the gas-phase dissociative ionization e⁻ + CrO2I2 → CrOI2 + O⁺ + 2 e⁻ by B2GP-PLYP-D3(BJ)//ωB97X-D3(BJ) (remark: not checked against measurements; the double hybrid and the other functionals disagree; spin-contaminated) → minimum energy thermochemically required for the reaction at 0 K 19.83 eV